First-principles data

We ran r2SCAN on Er₂FeGa₈ (P4/mmm) and found that its ρ_calc is 8.13 g/cm³, its decomposition energy (negative if stable) is 9 meV/atom and its density of states at the Fermi energy is 0.32 per eV per atom.

We ran r2SCAN+rVV10 on the (110) face of CaTlBi₂ (P4/mmm) and found that its electron work function is 3.79 eV.

We ran r2SCAN on the (011) surface of Cu4Te3Se (Pmn21) and found that its surface energy is 0.24 J/m2.

We ran r2SCAN on V₆₄AgSi₃₁C₃₂ (P-6m2) and found that its mean atomic volume is 11.2 Å3/atom.

We ran r2SCAN+rVV10 on SbTeSe₄ (P-1) and found that its modulus of rigidity is 15 GPa and its elastic modulus (E) is 37 GPa.

When full-Heusler Ru₂MnSi is calculated with r2SCAN, the ρ_calc is 9.31 g/cm³, the decomposition energy (negative if stable) is -114 meV/atom, the atomization energy per atom is 5.68 eV/atom and the density of states at the Fermi energy is 0.49 per eV per atom.

When the (0001) face of Na₂Pt₃Sb (R-3m) is calculated with r2SCAN, the E_ad of H using r²SCAN is -0.397 eV, the ΔE_CO* (r2SCAN) is -1.74 eV and the r²SCAN adsorption energy difference ΔE_H − ΔE_CO is 1.35 eV.

We ran r2SCAN on HfZr2N4 (Cmc21) and found that its modulus of rigidity is 130 GPa and its elastic modulus (E) is 331 GPa.